We ran r²SCAN+rVV10 on Sb2 Y1 (Cmce, #64) and found that its permittivity at 633 nm (ε1) is 2.5 and its permittivity at 633 nm (ε2) is 13. We ran DFT (r2SCAN) on Cu3 Ga1 (P63/mmc, #194) and found that its permittivity at 633 nm (ε1) is -12 and its permittivity at 633 nm (ε2) is 5.0. When Ba2 Bi3 Pt4 Sn1 (P-4m2, #115) is calculated with r²SCAN+rVV10, the permittivity at 633 nm (ε1) is -4.7 and the permittivity at 633 nm (ε2) is 16. When La2MgSb2 (P4/mbm) is calculated with r²SCAN+rVV10, the permittivity at 633 nm (ε1) is 5.7 and the permittivity at 633 nm (ε2) is 18. When Cu6 Si4 Sr1 (P-6m2, #187) is calculated with DFT (r2SCAN), the permittivity at 633 nm (ε1) is -9.8 and the permittivity at 633 nm (ε2) is 16. When B4 Eu1 Ir4 (P42/n, #86) is calculated with DFT (r2SCAN), the permittivity at 633 nm (ε1) is 9.6 and the permittivity at 633 nm (ε2) is 16. When Al2 Mg1 (I41/amd, #141) is calculated with DFT (r2SCAN), the permittivity at 633 nm (ε1) is -42 and the permittivity at 633 nm (ε2) is 30. When Ba2CoIrGa6 (R-3m) is calculated with DFT (r2SCAN), the permittivity at 633 nm (ε1) is 5.8 and the permittivity at 633 nm (ε2) is 18. When Mn2TaGe (I4/mmm) is calculated with DFT (r2SCAN), the permittivity at 633 nm (ε1) is -0.69 and the permittivity at 633 nm (ε2) is 27. We ran DFT (r2SCAN) on V4Cr3Pt (P4/mmm) and found that its permittivity at 633 nm (ε1) is 10 and its permittivity at 633 nm (ε2) is 27. When Mo1 Ti3 Zn2 (Cmmm, #65) is calculated with DFT (r2SCAN), the permittivity at 633 nm (ε1) is 5.4 and the permittivity at 633 nm (ε2) is 25. We ran DFT (r2SCAN) on Ca3 Pt2 Si4 (C2/m, #12) and found that its permittivity at 633 nm (ε1) is -2.0 and its permittivity at 633 nm (ε2) is 13. When Au2 Ba1 Ga3 (C2/m, #12) is calculated with DFT (r2SCAN), the permittivity at 633 nm (ε1) is -9.3 and the permittivity at 633 nm (ε2) is 16. When As2 P1 Sn4 (I-42m, #121) is calculated with r²SCAN+rVV10, the permittivity at 633 nm (ε1) is 4.3 and the permittivity at 633 nm (ε2) is 19. When Ge3 Li1 Pt4 Sr2 (P-4m2, #115) is calculated with DFT (r2SCAN), the permittivity at 633 nm (ε1) is -6.6 and the permittivity at 633 nm (ε2) is 10. When Pt7Al3 (C2/m) is calculated with DFT (r2SCAN), the permittivity at 633 nm (ε1) is 0.93 and the permittivity at 633 nm (ε2) is 22. We ran DFT (r2SCAN) on Ta4AlB (P4/mcc) and found that its permittivity at 633 nm (ε1) is 7.6 and its permittivity at 633 nm (ε2) is 27. We ran DFT (r2SCAN) on Mg3 Sc1 Zn8 (P3m1, #156) and found that its permittivity at 633 nm (ε1) is -8.8 and its permittivity at 633 nm (ε2) is 28. When Ca1 La6 Te8 (Fm-3m, #225) is calculated with r²SCAN+rVV10, the permittivity at 633 nm (ε1) is 3.5 and the permittivity at 633 nm (ε2) is 2.6. When BaMgAu2Al2 (P-3m1) is calculated with DFT (r2SCAN), the permittivity at 633 nm (ε1) is -2.0 and the permittivity at 633 nm (ε2) is 15. We ran DFT (r2SCAN) on Au4 Cu1 Mg3 (P4/mmm, #123) and found that its permittivity at 633 nm (ε1) is -25 and its permittivity at 633 nm (ε2) is 12. When Co4 Pd1 Pt4 (I4/mmm, #139) is calculated with DFT (r2SCAN), the permittivity at 633 nm (ε1) is -18 and the permittivity at 633 nm (ε2) is 26. We ran DFT (r2SCAN) on Ag1 Ca1 Mg11 (C2/m, #12) and found that its permittivity at 633 nm (ε1) is -24 and its permittivity at 633 nm (ε2) is 15. We ran DFT (r2SCAN) on Co6 Dy1 Ge6 (P6/mmm, #191) and found that its permittivity at 633 nm (ε1) is 6.8 and its permittivity at 633 nm (ε2) is 16. When Au1 Fe1 Nb2 (P4/mmm, #123) is calculated with DFT (r2SCAN), the permittivity at 633 nm (ε1) is -4.9 and the permittivity at 633 nm (ε2) is 22. We ran DFT (r2SCAN) on Ir3 Mn1 (I4/mmm, #139) and found that its permittivity at 633 nm (ε1) is -9.7 and its permittivity at 633 nm (ε2) is 40. We ran DFT (r2SCAN) on Cr1 Fe3 Zr2 (P63/mmc, #194) and found that its permittivity at 633 nm (ε1) is -2.0 and its permittivity at 633 nm (ε2) is 27. When Bi1 Ru2 Y5 (I4/mcm, #140) is calculated with DFT (r2SCAN), the permittivity at 633 nm (ε1) is 1.3 and the permittivity at 633 nm (ε2) is 20. When B2 Ga1 Ni5 (Immm, #71) is calculated with DFT (r2SCAN), the permittivity at 633 nm (ε1) is -6.4 and the permittivity at 633 nm (ε2) is 16. We ran DFT (r2SCAN) on In8 Ir1 O8 (Fm-3m, #225) and found that its permittivity at 633 nm (ε1) is 4.4 and its permittivity at 633 nm (ε2) is 1.7. When Al1 Hf1 Sc1 (I4mm, #107) is calculated with DFT (r2SCAN), the permittivity at 633 nm (ε1) is -4.0 and the permittivity at 633 nm (ε2) is 24. When In3 Pt12 Sb1 (P4/mmm, #123) is calculated with DFT (r2SCAN), the permittivity at 633 nm (ε1) is -2.0 and the permittivity at 633 nm (ε2) is 40.